Task: estimate the PET-OMat-S (machine-learned potential) result for Ru3Ni (space group P4/mmm).
Answer: heat of formation 0.15 eV/atom

Q: What does DFT-PBEsol give for BaAg2Sn3 (space group P6/mmm)?
A: The heat of formation is -0.33 eV/atom.

Q: What does r2SCAN+D3(BJ) give for NaHS (space group P4/nmm)?
A: The heat of formation is -0.84 eV/atom.
Experiment gives NaHS (R-3m) a formation enthalpy of -56.76 kcal/mol.

Q: What does DFT (LDA) give for Ba2ScBiPb2O9 (space group Cmmm) (remark: doubtful: it includes the strain energy of another functional's geometry)?
A: The heat of formation is -2.13 eV/atom.

Task: estimate the DFT-PBEsol result for CaInI3 (space group R3m).
Answer: heat of formation -1.24 eV/atom

Task: estimate the PET-MAD-S 1.6 (machine-learned potential) result for MgLi2SiS4 (space group P1).
Answer: heat of formation -1.25 eV/atom

Task: estimate the SevenNet-l3i5+D3(BJ) (machine-learned potential) result for Mg2GeO4 (space group P-3m1).
Answer: heat of formation -2.37 eV/atom

Q: What does DFT-HSE06 give for AuBiOS (space group Cmme) (remark: doubtful: it includes the strain energy of another functional's geometry)?
A: The heat of formation is -0.59 eV/atom.

Task: estimate the DFT-r2SCAN result for CaCo3V4O12 (space group Im-3).
Answer: heat of formation -2.29 eV/atom

Task: estimate the PET-OMat-S (machine-learned potential) result for HfPdSb (space group P-62m).
Answer: heat of formation -0.55 eV/atom

Task: estimate the DFT (LDA) result for Pd3Pt2Ni3 (space group R3m) (in the ferromagnetic phase) (remark: doubtful: it includes the strain energy of another functional's geometry).
Answer: heat of formation 0.03 eV/atom

Q: What does PET-MAD-S 1.6 (machine-learned potential) give for Rb2TaBr6 (space group Fm-3m)?
A: The heat of formation is -1.61 eV/atom.

Task: estimate the DFT-r2SCAN result for SrRhNiBiSb (space group P4/nmm).
Answer: heat of formation -0.57 eV/atom

Q: What does r2SCAN+D3(BJ) give for Al5N2As2Sb (space group R3m) (remark: doubtful: it includes the strain energy of another functional's geometry)?
A: The heat of formation is -0.42 eV/atom.

Task: estimate the rVV10 result for Sn4SeS5Te2 (space group P1).
Answer: heat of formation -0.32 eV/atom

Q: What does DFT (LDA) give for anatase-type ZrO2 (space group I41/amd)?
A: The heat of formation is -3.81 eV/atom.
As measured, ZrO2 (baddeleyite, P21/c) has a formation enthalpy of -1100.6 kJ/mol.